DFT results

Crystal; Case; Method; Remark; Result
aqueous Ge–Si scission in a GeH2(SiH3)-SiH3 cluster used to model SiGe (H2O as the attacking species, ethylenediamine as the promoter); 3 further explicit waters, etchant at 1 mol/L, direct path with no adduct; LC-ωPBE-D3(BJ)/SMD//B3LYP-D4; "this method missed its lab check; rough, as its top isn't a saddle; ωB97M-V's barriers for Ge and SiGe are far above those from measured etch rates"; "ΔG‡ at 25 °C (maximum rise in G from the reactants or any prior minimum) 151.1 kJ/mol; log10 of the pseudo-first-order Eyring rate constant per bond in s⁻¹ at 25 °C and 1 mol/L etchant -13.7"
gas-phase electron-impact dissociative ionization HfCl(NH2) + e⁻ → NH2⁺ + HfCl + 2e⁻; -; ωB97M-V//ωB97X-D3(BJ); "not checked against measurements; the spin-orbit correction may lower a closed shell slightly too much"; thermochemical threshold E_th(0 K) 15.65 eV
gas-phase reaction SeH(tBu) → SeH2 + Me2C=CH2; -; ωB97M(2)//PBE0-D3(BJ); not checked against measurements; ΔH(298 K) of reaction 81.1 kJ/mol
*CHCC → *CCC + *H on TaSi2(10-12) (Si-terminated); -; harmonic transition-state theory on RPBE//rev-vdW-DF2; the surface itself rearranges; "log10 k_fwd (s⁻¹) at 200 °C 0.5; log10 k_fwd (s⁻¹) at 300 °C 2.7; log10 k_fwd (s⁻¹) at 400 °C 4.3; log10 of the reverse rate constant in s⁻¹ at 300 °C, per site at unit coverages 5.2"
gas-phase reaction CH3CH2SH + Si(NH2)4 → NH3 + Si(NH2)3(SCH2CH3); "second reactant: a molecular model of an amino group; surface modeled: silicon nitride"; transition-state theory with Eckart tunneling on PW6B95-D3(BJ)//ωB97X-D3(BJ); "not checked against measurements; part of the path wasn't followed, so the barrier may be higher"; "log10 rate constant (cm3 molecule-1 s-1, 100 °C, high-P limit) -26.0; log10 rate constant (cm3 molecule-1 s-1, 200 °C, high-P limit) -23.7; log10 rate constant (cm3 molecule-1 s-1, 300 °C, high-P limit) -22.2; log10 rate constant (cm3 molecule-1 s-1, 400 °C, high-P limit) -21.1"
amorphous InGaZnO4; "Ga atom (bonded to 4 O; 2.32 Å from the defect) at an O vacancy holding two H (charge +2; as one H on metal and a hydroxyl; the missing O was bonded to 3 In and 1 Ga; nearest metals In at 2.1 Å, In at 2.2 Å, Ga at 2.3 Å, In at 2.4 Å and Ga at 3.4 Å)"; HSE06 on r2SCAN geometries; "such values missed their lab check; a learned potential made the glass"; ⁷¹Ga quadrupole coupling constant (C_Q) -24.0 MHz
sellaite (magnesium fluoride); interstitial copper; DD-RSH-CAM; "a lower state may be missing; the carriers may be the host's own; a charge may not be stable; a further charge may be stable; this method missed its lab check"; highest stable charge state 3 e
pair of neutral Se and Bi atoms in vacuum; lowest electronic state found, relative to the separate atoms; scalar-relativistic CCSD(T); "not checked against measurements; lacks spin-orbit coupling, which matters here"; "E_int at R = 1.1 Å 160.2 eV; E_int at R = 1.2 Å 104.5 eV; E_int at R = 1.3 Å 68.82 eV; E_int at R = 1.4 Å 45.30 eV; E_int at R = 1.5 Å 29.39 eV; E_int at R = 1.6 Å 18.50 eV"